DFT results

| formula | space group | functional | color coordinate L* | a* value | b* | colour coordinate C* (CIELAB) |
|---|---|---|---|---|---|---|
| Ca₃Ru₂Ge₇ | #65 | r2SCAN | 75 | 3 | 0.00 | 3 |
| La₂Pt₄Ge₃Bi | #115 | r2SCAN | 74 | 2 | 6 | 6 |
| ZrTeS | #156 | r²SCAN+rVV10 | 69 | 7 | 19 | 20 |
| LaPdCuSb₂ | #129 | r2SCAN | 77 | 2 | 0.00 | 2 |
| SrAl₂Ge₂ | #62 | r2SCAN | 78 | 1 | -4 | 4 |
| Y₂RuSnSi | #12 | r2SCAN | 72 | 1 | -2 | 2 |
| La₄C₂Br₅ | #71 | r²SCAN+rVV10 | 60 | -6 | 1 | 6 |
| Sr₂Pd₃Ge | #166 | r2SCAN | 79 | 3 | 6 | 7 |
| Ti4PdCu | Cmmm | r2SCAN | 83 | -2 | 3 | 3 |
| Sc₅Ni₄Ru | #123 | r2SCAN | 67 | 6 | -2 | 6 |
| MoFe₄Ni | #216 | r2SCAN | 81 | 2 | -2 | 3 |
| Sc₅CBi₂Sb | #123 | r2SCAN | 69 | 0.00 | -2 | 2 |
| AgAu₂Zn | #44 | r2SCAN | 90 | 3 | 19 | 19 |
| Hf2N | R-3m | r2SCAN | 76 | 2 | 7 | 7 |
| Co₂RhAl₈ | #71 | r2SCAN | 75 | 0.00 | -3 | 3 |
| Y₂Ir₂In | #71 | r2SCAN | 72 | 6 | -3 | 7 |
| ordered Sr₀.₇₅Ca₀.₂₅Al₂ | #160 | r2SCAN | 79 | 7 | -3 | 7 |
| Sr2PdZn4Ga3 | P-4m2 | r2SCAN | 83 | -6 | 6 | 9 |
| MnPdPt₂ | #139 | r2SCAN | 85 | 0.00 | 1 | 1 |
| RhPd₅Al₆ | #65 | r2SCAN | 75 | 18 | 34 | 38 |
| Ca₃GaAlSn₂ | #44 | r2SCAN | 74 | 0.00 | -1 | 1 |
| Ca₄ZnIn₂ | #166 | r2SCAN | 77 | -2 | -2 | 3 |
| Sc₃Pt₃Zn₂ | #193 | r2SCAN | 79 | 2 | 11 | 11 |
| TiRh₈Sn₂ | #71 | r2SCAN | 84 | 2 | -1 | 2 |
| Ca₄Ir₈P₇ | #11 | r2SCAN | 73 | -2 | 3 | 3 |
| ScNi₂Al₅ | #71 | r2SCAN | 83 | -1 | 5 | 5 |
| GeIrS₃ | #11 | r²SCAN+rVV10 | 70 | -2 | 6 | 6 |
| CaCu2AlSi | Imm2 | r2SCAN | 76 | 1 | 1 | 1 |
| HfMn₃B₂ | #191 | r2SCAN | 75 | 0.00 | 2 | 2 |
| Zr2Rh6B | Fm-3m | r2SCAN | 76 | 2 | -5 | 5 |
| Rh₃PtBi₄ | #10 | r2SCAN | 79 | 4 | 7 | 8 |
| Ti3Si2 | P4/mbm | r2SCAN | 75 | 3 | 1 | 3 |